DFT results

At the rev-vdW-DF2 level, HCHO* dissociation to CH2* + O* at the (111) surface of molybdenum (remark: not checked against measurements) shows a reaction energy (each species adsorbed separately) of -0.97 eV.